Simulation summary

Crystal & System & Theory & Remark & Result \\
\hline
H₂O(ads) → OH(ads) + H(ads) on Mo(110) at a Cl precoverage of 5.3 nm⁻² & 1.12 nm² cell & harmonic transition-state theory on rev-vdW-DF2 & this method missed its lab check on clean surfaces' barriers & lg(k_fwd/s⁻¹) at 200 °C 6.7; lg(k_fwd/s⁻¹) at 300 °C 7.8; lg(k_fwd/s⁻¹) at 400 °C 8.6; log10 of the reverse rate coefficient in s⁻¹ per surface site at 300 °C, for unit coverages of the reacting species -1.9 \\
reaction Rh(C2H4)2(acac)* → Rh(C2H4)2* + acac* on Rh(211) precovered with 7.9 NH per nm² & 1.78 nm² cell, acac: acetylacetonate & harmonic transition-state theory on rev-vdW-DF2 & this method missed its lab check on clean surfaces' barriers; may be too fast, as any rise to the separated fragments isn't counted & lg(k_fwd/s⁻¹) at 200 °C -6.8; lg(k_fwd/s⁻¹) at 300 °C -3.3; lg(k_fwd/s⁻¹) at 400 °C -0.9; log10 of the probability of reaction per impinging gas molecule at 300 °C, provided the layer does not block it -11.2 \\
surface step IrO(acac)* → IrO* + acac* on the Ir(100) surface & acac: acetylacetonate & harmonic transition-state theory on RPBE//rev-vdW-DF2 & the barrier may be too low, as DFT didn't follow the whole path & lg(k_fwd/s⁻¹) at 200 °C 3.2; lg(k_fwd/s⁻¹) at 300 °C 5.0; lg(k_fwd/s⁻¹) at 400 °C 6.3; log10 of the reverse rate coefficient in s⁻¹ per surface site at 300 °C, for unit coverages of the reacting species -7.9 \\
reaction Ru(cymene)(chd)* → Ru(chd)* + cymene* on Ru(10-15) precovered with 11.8 H per nm² & 1.69 nm² cell, chd: 1,3-cyclohexadiene, cymene: p-cymene & harmonic transition-state theory on rev-vdW-DF2 & this method missed its lab check on clean surfaces' barriers; an adsorbate's ring lies on the surface, and has nearly left its metal; an adsorbed state may be short-lived; it may split as it lands; the barrier may be far too high, as the path may not begin at the reactant's lowest pose; the barrier may be far too high, as the top wasn't joined to the reactant; no saddle, as the path falls straight to the products; may be too fast, as any rise to the separated fragments isn't counted & lg(k_fwd/s⁻¹) at 200 °C 7.6; lg(k_fwd/s⁻¹) at 300 °C 8.5; lg(k_fwd/s⁻¹) at 400 °C 9.2 \\